Simulation summary

rev-vdW-DF2 on r²SCAN+rVV10 geometries gives a single Sc atom on freestanding graphene with a double vacancy (remark: the same calculation in r2SCAN+rVV10 missed its lab check) a binding energy at the most stable site, relative to the free atom (positive = bound) of 5.28 eV, a saddle-point energy for permeation relative to the free atom of -4.20 eV, an energy of the lowest-energy site referenced to the adatom on the pristine sheet of -3.73 eV and a transition-state energy of through-layer migration, adatom on the pristine layer as reference of -2.66 eV.